Calculated properties

tantalum carbide TaC in Fm-3m, in tension along [110], other stresses relaxed by r2SCAN (remark: past the first instability in r2SCAN) => length of the most stretched Ta–C bond at 40% tensile strain 2.638 angstrom, length of the most stretched Ta–C bond at 42.5% tensile strain 2.669 angstrom, length of the most stretched Ta–C bond at 45% tensile strain 2.699 angstrom